sigma-9 (221)[1-10] symmetric tilt grain boundary in bcc W containing Ti, one segregated atom for every 0.90 nm² of boundary by DFT-r2SCAN (remark: not checked against measurements) => surface binding energy of the solute relative to a substitutional site in bulk W, negative for binding, at the most stable site on either fracture surface -0.75 eV
V_O in amorphous In-Ga-Zn-O (In:Ga:Zn = 1:2:1 at. ratio), Fermi level at the conduction band minimum (CBM), statistics over 32 possible electron trap sites by HISS (remark: a learned potential made the glass; not checked against measurements) => site fraction with stable q = +2 16 %
Zr-for-W substitution in amorphous W₃₉Si₂₃N₃₈, averaged over sites by DFT-r2SCAN (remark: not checked against measurements; a learned potential made the glass) => ΔE_sub, reference: bulk Zr, bulk W -2.00 eV
loss of one F atom from adsorbed CH₃F to the Co(0001) surface, leaving CH₃* and F* by RPBE//rev-vdW-DF2 (remark: not checked against measurements) => ΔE_r (each adsorbed species calculated separately) -0.73 eV
(110) surface of NiF₂, reaction Ni* + 2 F* + 2 NH3(g) → Ni vacancy + NiF2(NH3)2(g) at a top Ni atom (originally bonded to 5 F), A = 1.20 nm² per surface cell by ωB97M-V//r2SCAN+rVV10 (remark: not checked against measurements; a structure isn't fully relaxed; another spin state is close in energy) => overall reaction energy, normalised to the number of atoms removed 3.33 eV
amorphous InGaZnO₄ with a surface OH density of 6.9 nm⁻², band of the skeletal bend at Si bonded to four O (mixed with the skeletal bend at O bonded to C and Si; the lower in wavenumber of 2 such; 5 modes per cell) at the reacting site after the step O-H* + Si(OEt)4 → O-Si(OEt)3* + EtOH, A_cell = 1.2 nm² by r2SCAN+rVV10 (remark: such values missed their lab check in r2SCAN+rVV10; one small patch, and a learned potential made the glass; the product may have lower forms; less sure, as it couples to atoms that were held) => intensity-weighted ⟨ν̃_harm⟩ 392 cm^-1, ν̃_harm with H replaced by ²H 365 cm^-1
an extra Sb atom in amorphous La2O3, charge -1, Fermi level at mid-gap, mean over cells' lowest sites by HSE06 on r2SCAN geometries (remark: not checked against measurements; a learned potential made the glass; the glass settled further in some cells; this method may prefer other sites) => insertion energy relative to an isolated Sb atom -1.17 eV
layered hexagonal phase of AlN containing strontium at 8.33% and zirconium at 8.33% of the cation sites, constrained to stay flat, σ = 0, single SQS configuration, Al₄₀Sr₄Zr₄N₄₈ by DFT-r2SCAN (remark: not checked against measurements) => energy relative to the wurtzite-type (B4) structure 271.2 meV per formula unit
reactant complex of the gas-phase silylation Ni(tmeda)Cl2 + SiH2Cl2 → Ni(SiHCl2)(tmeda)Cl + HCl, triplet; tmeda: tetramethylethylenediamine by ωB97X-D3(BJ) => H–Cl distance (bond formed in the reaction) 2.96 Å, Mayer bond order (MBO) of the H–Cl bond created during the reaction 0.00
hexagonal lanthanum oxide (P-3m1), vacant oxygen site adjacent to a substitutional fluorine impurity at the oxygen site, charge -1, spin 1, on the O site with 6 La at a mean 2.73 Å and the O site with 4 La at a mean 2.39 Å, about Cs symmetry, nucleus: O with 4 La at 2.32 to 2.41 Å, 4.54 Å from the atom with the most spin, mean of 2 alike by r2SCAN on HSE06 geometries (remark: in a test radical the isotropic part was over 25% off the all-electron value) => isotropic hyperfine interaction with the oxygen-17 nucleus -1.19 MHz, electron–nuclear dipolar coupling constant T for ¹⁷O (A∥ = A_iso + 2T) -2.03 MHz
cubic Y2O3 (Ia-3), F on O's site next to a vacancy of Y, charge -1, spin 1/2, on the Y site with 6 O at a mean 2.28 Å, about C1 symmetry, nucleus: F with 3 Y at 2.26 to 2.41 Å, part of the defect, 5.05 Å from the atom with the most spin by r2SCAN on HSE06 geometries (remark: this charge is never the stable one; in a test radical the isotropic part was over 25% off the all-electron value) => Fermi contact hyperfine constant for ¹⁹F 0.13 MHz, anisotropic ¹⁹F hyperfine constant b (A∥ = a + 2b) 0.50 MHz
isolated Ir adatom on Ag(111) under 3% biaxial compressive strain by RPBE (remark: not checked against measurements; functionals disagree on its spin) => activation energy for adatom hopping along the easiest direction 0.096 eV
monoclinic zirconia (P2₁/c), substitutional scandium impurity at the zirconium site adjacent to a substitutional niobium impurity at the zirconium site, charge -1, spin 1/2, about C1 symmetry, nucleus: O with 3 Zr at 2.16 to 2.27 Å and 1 Nb at 2.17 Å, 2.17 Å from the atom with the most spin by r2SCAN on HSE06 geometries (remark: in a test radical the isotropic part was over 25% off the all-electron value) => isotropic hyperfine interaction with the oxygen-17 nucleus -1.75 MHz, electron–nuclear dipolar coupling constant T for ¹⁷O (A∥ = A_iso + 2T) -3.78 MHz
amorphous SiOCN with 11% H (modelled as Si40O40N18C10H14), reaction Si-O + CH3OH → Si-OCH3 + H-O of one molecule with one Si-O bond, at one 1.63 Å bond picked for a low transition state, with the attacked Si bonded to 4 O, and the leaving O to 2 Si at an angle of 156° to the bond, with the molecule beside it, before it reacts by r2SCAN+rVV10 (remark: the glass is a bond-switching model) => Si–O distance for the scissile bond (attacked to departing atom) 1.62 Å, interatomic distance from the attacked Si center to the O of the reacting molecule 4.99 Å, O(molecule)–H(transferred) distance 0.97 Å, O(leaving)–H(transferred) distance 4.31 Å
amorphous Ga-Zn mixed oxide with a molar Ga-to-Zn ratio of 1:1, O atom (bonded to 3 Ga at 1.89 to 1.92 Å), defect-free quenched configuration #3 by LAK on r2SCAN geometries (remark: such values missed their lab check; a learned potential made the glass) => ¹⁷O quadrupolar coupling constant C_Q 5.47 MHz
[Ge(C₃H₄O₃)(OH)₄]²⁻ dissolved in water, octahedral, singlet, ligand bound by 1 alcohol O and 1 carboxyl O; ligand, in any protonation state: L-lactate by B3LYP-D4/C-PCM with no outer waters => O-H bond distance (most positive H) 0.968 Å, zero-point energy correction 329.1 kJ/mol, number of atoms directly bonded to the germanium atom 6